{"formula": "monoclinic ZrO2", "sg": "P21/c", "case": "complex formed by a germanium-on-zirconium substitution and an oxygen interstitial (Ge_Zr–O_i), charge -2, on the O site with 3 Zr at 2.05 to 2.16 Å, atom: Zr with 8 O at 2.06 to 2.48 Å, 1.9 Å from the defect", "xc": "PBEsol ΔSCF on r2SCAN geometries", "remark": "such values missed their lab check, which had only other elements", "Zr 3d core-electron binding energy shift (ΔCEBE) relative to the pristine lattice [eV]": -0.64}